Calculations on an As vacancy in the interfacial region between HfO₂ and the In-terminated InAs(001) substrate (site 5.0 Å inside InAs from interface 1, where the upper (001) face of InAs, terminated by cations, meets HfO₂, with 4 In nearest neighbours) with TASK (remark: one site in one model; one charge is only metastable; the same calculation in HSE06 missed its lab check) yield a transition level above valence band of InAs (+3/+1) of -0.17 eV, a transition level above valence band of InAs (+2/+1) of -0.48 eV, a transition level above valence band of InAs (+1/0) of 0.59 eV and a transition level above valence band of InAs (-1/-2) of 1.20 eV. Calculations on an In dangling bond (backed by two As and two O) with Si in place of the In near the interface of Al2O3 on In-terminated InAs(001) (d = 1.0 Å into InAs, measured from interface 1 (Al₂O₃ on the upper, cation-terminated (001) face of InAs)) with r2SCAN (remark: one site in one model; one charge is only metastable; the defect moves or rebonds away from this site; the same calculation in HSE06 missed its lab check) yield a transition level above valence band of InAs (+1/0) of 0.67 eV.